{"formula": "amorphous SiO2 with a monoclinic HfO2(001) overlayer", "case": "Hf atom (bonded to 5 O at 1.97 to 2.29 Å; 1.9 Å from the defect's centre; 1.1 Å into the monoclinic HfO2 from the interface) at an O vacancy (charge +1; spin moment 1 μB; 0.7 Å into the monoclinic HfO2 from the interface) in a stack", "xc": "r²SCAN ΔSCF on HSE06 geometries", "remark": "atoms' shifts narrowly missed their lab check; one small model of the interface; the mean of any spin-split line; the frozen core made Hf's shifts 21% too large in test molecules", "core-level Hf 4f binding-energy shift (relative to the same atom without the defect) [eV]": 0.25}